First-principles data

## AcHO2 in P21/m, (100) surface, 8.7 Å film
LDA results
E_vac − E_CBM: 1.89 eV

## Ca3MnGa3Ge2, (10-10) film, about 12 Å thick (on the ordered crystal's own axes), with Sr for the outermost Ca
HSE06 results
calculated band gap: 0.00 eV

## Sc₃Y₄ in I4/mmm
PBEsol results
mean atomic volume: 27.6 Å^3/atom

## HgCs₂ClBr₃ in Immm, neutral Hg self-interstitial (Hgᵢ), 35-atom cell, from the pure elements
r2SCAN+SOC results
remark: doubtful: it includes the strain energy of another functional's geometry
formation energy E_f: 0.63 eV

## Zn₉Ti₂La in R3̄m
BEEF-vdW results
DOS near EF (about ±0.4 eV): 0.537 states/eV per atom
spin polarization near EF: -12.58 %
max. atomic spin moment ms: 0.926 Bohr magnetons

## MnGa₂O₄ (manganese gallate) in C2/m, (110) facet, 5.7 Å film
N12 results
remark: not the ground state; doubtful: it includes the strain energy of another functional's geometry
surface energy γ: 0.74 J/m^2

## SnGeSi₅C in I4̄
r2SCAN results
mean atomic volume: 18.6 Å^3/atom

## MoTiHf₂N₂(010) surface in Amm2, 11.2 Å film
optB88-vdW results
WF: 3.94 eV